First-principles data

Compound  Space group  Theory  Nearest neighbours (Cu–Cu) [Å]  Nearest neighbours (Sc–Cu) [Å]  Nearest neighbours (Cu–In) [Å]  Nearest neighbours (In–In) [Å]
Sc4Cu2In5  P2/m  r2SCAN  2.51  2.72  2.77  2.99